DFT results

[ωB97M-V//ωB97X-D3(BJ)] gas-phase dissociative electron attachment e⁻ + AcOEt → CH3CHOC(O)CH3⁻ + H, parent molecule: ethyl acetate (remark: not checked against measurements): reaction threshold energy from thermochemistry at 0 K = 3.69 eV
[r²SCAN+rVV10] amorphous HfO2 with 6.7 OH per nm², full inhibitor layer of pyridine (bound by pyridine → pyridine*), 1.19 nm² cell, 1.7 molecules per nm² (remark: this method missed its lab check on layers' densities and losses; one more molecule would fit; one patch of a glass that a learned potential made; this layer may not form): mean reaction energy per molecule = -1.14 eV, reaction energy of putting back the most weakly held molecule = -0.91 eV